Computed values

the PF3 overlayer on NiSi(010) (mixed Ni/Si termination, b < a < c) (surface cell area 1.16 nm²) was studied in harmonic free energies on RPBE//rev-vdW-DF2 (remark: not checked against measurements; rough, and ignores reactions), where its θeq(200 °C, 10 Pa PF3) equals 0.0 per nm², its θeq(300 °C, 10 Pa PF3) equals 0.0 per nm² and its θeq(400 °C, 10 Pa PF3) equals 0.0 per nm².

Within harmonic free energies on rev-vdW-DF2, an atomic Br adlayer on the Sc/Si-terminated ScSi(010) surface (c < a < b) (surface cell area 1.16 nm²) (remark: not checked against measurements; rough, and ignores reactions) is found to have a θeq(200 °C, 10 Pa Br2) of 6.9 per nm², a θeq(300 °C, 10 Pa Br2) of 6.9 per nm² and a θeq(400 °C, 10 Pa Br2) of 6.9 per nm².